DFT results

Formula, Space group, Theory, E_f [eV/atom], measured
Cu4CdZnSn2S8, #111, r²SCAN, -0.55, -
Bi2GeSe4, #8, r²SCAN+D4, -0.35, -
MnFe2TiO6, Pna21, r²SCAN+U, -2.21, -
mitrofanovite Pt3Te4, -, r²SCAN+D4, -0.41, -
Dy2AlVO6, #14, r²SCAN+U, -3.53, -
TmGaAl, #187, r²SCAN, -0.63, -
chalcopyrite AgAlS2, -, r²SCAN+rVV10, -0.90, -
alpha-SnO, #129, r²SCAN+U, -1.44, "formation enthalpy -285.8 kJ/mol, or -1.481 eV/atom (298 K)"
NbS, #187, r²SCAN, -1.07, -
Li2PtSi, P4/mmm, PBEsol, -0.40, -
(NO)(PF6), #199, r²SCAN+rVV10, -2.14, -
Ac4OsCI2, #164, r²SCAN, -0.72, -
Hf2ZrO6, #141, r²SCAN0, -3.82, -
hexagonal WSi2, -, r²SCAN, -0.24, WSi2 (I4/mmm): formation enthalpy -22.4 kcal/mol (298 K)
Ca2Mg2(CN2)N2, R-3m, HSE06, -0.84, -
Y4Sb3Te5, P-4m2, r²SCAN+rVV10, -1.33, -
Pd8SiS, #81, PBEsol, -0.35, -
Cu3HgZn2GaSiTe8, #16, HSE06, -0.37, -
Mg6NiC3, #206, r²SCAN, 0.56, -
CaFe2O4-type CaGa2O4, -, r²SCAN, -2.45, -
Pa3Ir3Sb4, #220, r²SCAN, -0.90, -
Ag2RhIrS4, P-3m1, HSE06, -0.52, -
ScMgRhSn, #216, r²SCAN, -0.62, -
PbSn2PoTe2, #156, r²SCAN+rVV10, -0.30, -